When Ca2Mg10Al3Ga (space group C2) is calculated with LDA, the calculated Eg is 0.00 eV. When BaAl2Sn2(1 0 0) surface (space group I4/mmm, #139) (7.0 Å thick film) is calculated with TASK, the workfunction is 3.38 eV. We ran PBEsol on the (110) surface of GdAg2 (space group I4/mmm) (13.0 Å film) and found that its workfunction is 3.49 eV. We ran GAM on Ga5AlN3As3(10-10) surface (space group P31m, #157) (16.0 Å thick film) and found that its DOS near EF (about ±0.2 eV) is 0.045 states/eV per atom. We ran HSE06 on GaAlB2P4 (space group Cm, #8) (remark: doubtful: it includes the strain energy of another functional's geometry) and found that its E_f is -0.36 eV/atom. When Al_Si (site 4 of 5) in Sn5Ge2Si5 (space group Pm, #6) (with 20% aluminum) is calculated with r2SCAN, the length of lattice vector a is 7.354 Å, the unit cell dimension b is 4.115 Å, the unit-cell edge length c is 10.62 Å, the mean distance between the dopant and its 4 nearest neighbours is 2.605 Å and the lattice volume change on a per-atom basis is 1.199 %. When Ga_In^0 (next to 3 As and 1 P) in In3Ga5P2As6 (space group C2, #5) (32-atom cell, μi = μi(pure element)) is calculated with PET-OMat-S (machine-learned potential), the energy of formation is -0.25 eV. When P_N (3-fold site) in KH8N3 (space group C2221, #20) (with 8.33% phosphorus) is calculated with B1WC, the calculated largest energy gap near the Fermi level is 3.386 eV and the calculated HOMO-LUMO gap is 3.386 eV. We ran r²SCAN+D3(BJ)-ATM on N_As in chalcopyrite cadmium germanium arsenide (1/16 substitution) and found that its substitutional energy is 1.10 eV. When Y3Ir (space group Pnma) is calculated with TM, the DOS near EF (about ±0.4 eV) is 1.053 states/eV per atom. We ran r²SCAN+SOC on Sc4IrCu2Al(10-10) surface (space group R-3m, #166) (6.6 Å thick film) and found that its workfunction is 3.51 eV. We ran SevenNet-0 (machine-learned potential) on Hf3MnN (space group Cmcm, #63) (remark: doubtful: it relaxed to a cell whose proportions differ from the given one's by over 8%) and found that its bulk elastic modulus is 124 GPa.